DFT results

Q: What does r2SCAN+SOC give for Cd3Hg2Se2Te3 (Cm, monoclinic) (remark: doubtful: it includes the strain energy of another functional's geometry)?
A: The enthalpy of formation is -0.46 eV per atom.

Q: What does r²SCAN give for IrAu2Zn6 (C2/m, monoclinic)?
A: The near-Fermi-level density of states (DOS, window half-width ≈ 0.4 eV) is 0.250 states/eV per atom.

Q: What does HSE give for GaAl3SbPAs2 (Amm2)?
A: The polycrystalline longitudinal elastic wave velocity v_l is 5.715 km/s, the polycrystalline transverse sound velocity is 3.293 km/s and the θ_D from elastic constants is 378.7 K.

Task: estimate the PET-OMat-S+D3(BJ) (machine-learned potential) result for In2Ga2AlN5 (Cm, monoclinic).
Answer: incompressibility 156 GPa

Task: estimate the r²SCAN result for the (110) surface plane of K2NaCrH6 (Fm-3m, cubic) (slab thickness = 5.7 Å).
Answer: surface energy 0.50 J/m2

Q: What does LDA give for the (010) surface plane of TiRh6Al5 (Cmmm, orthorhombic) (slab thickness = 19.0 Å) (remark: doubtful: it includes the strain energy of another functional's geometry)?
A: The surface energy is 1.97 J/m2.

Q: What does LDA give for a neutral vacancy on the Na sublattice in ordered Cs1.5Na1.5As (R-3m, rhombohedral) (32-atom supercell)?
A: The total spin magnetic moment of the cell is 0.931 μ_B and the maximum local spin moment is 0.116 μ_B.

Q: What does HISS give for the (010) surface plane of CaScNi2Al4 (Amm2, orthorhombic) (slab thickness = 8.0 Å)?
A: The near-Fermi-level density of states (DOS, window half-width ≈ 0.2 eV) is 0.464 states/eV per atom.

Task: estimate the r²SCAN result for a neutral O interstitial defect in MgZr2N (R3m, rhombohedral) (pure-element reservoirs, 28-atom supercell).
Answer: formation energy -4.83 eV

Task: estimate the rev-vdW-DF2 result for a neutral vacancy on the Al sublattice (next to 1 Al, 2 As and 4 Sb) in ordered AlAs0.5Sb0.5 (Cm, monoclinic) (32-atom supercell).
Answer: near-Fermi-level density of states (DOS, window half-width ≈ 0.4 eV) 0.351 states/eV per atom

Task: estimate the EV93 result for a substitutional As impurity at the Se site (next to 2 Mg and 2 Zn) in Mg3Zn3S4Se2 (Cm, monoclinic) (site fraction 1/6).
Answer: total spin magnetic moment of the cell 0.995 μ_B and maximum local spin moment 0.335 μ_B

Q: What does HSE give for the (100) surface plane of Ag8As (I4/mmm, tetragonal) (slab thickness = 8.7 Å)?
A: The theoretical energy band gap is 0.00 eV.